{"compound": "MgZnAs₄", "space_group": "F222", "method": "r2SCAN+rVV10", "atomic volume [A^3/atom]": 22.4}
{"compound": "ThZr2GeO8", "space_group": "I-42m", "method": "DFT (r2SCAN)", "ρ [g/cm^3]": 6.97, "energy above the convex hull of competing phases [meV/atom]": 40, "cohesive energy (E_coh) [eV per atom]": 7.00}